Within r2SCAN+rVV10, the boron interstitial in zinc telluride (remark: this charge state isn't settled) is found to have a shortest B–Zn bond length, q = +1 of 1.94 Å, a shortest B–Zn bond length, q = 0 of 2.07 Å, a shortest B–Zn bond length, q = -1 of 2.01 Å and a shortest B–Zn bond length, q = -3 of 2.01 Å.